Computed values

GGA-PBEsol gives Rh2IrPt4Cu2 (Immm) an average volume per atom of 13.9 Å^3/atom.
r²SCAN+rVV10 predicts that TbOBr (R-3m) has an average volume per atom of 21.0 Å^3/atom.
r²SCAN gives PdBO2 (R-3m) an average volume per atom of 8.3 Å^3/atom.
r²SCAN+rVV10 gives SiB3N3H4 (Cm) an average volume per atom of 11.0 Å^3/atom.
r²SCAN predicts that Li2SbO(PO4) (P4/ncc) has an average volume per atom of 12.8 Å^3/atom.
r²SCAN predicts that LaCa2H2F5 (Imm2) has an average volume per atom of 12.7 Å^3/atom.
r²SCAN gives PtCa3 (Pnma) an average volume per atom of 30.4 Å^3/atom.
GGA-PBEsol predicts that Mg2AlSi3 (P4/mmm) has an average volume per atom of 16.4 Å^3/atom.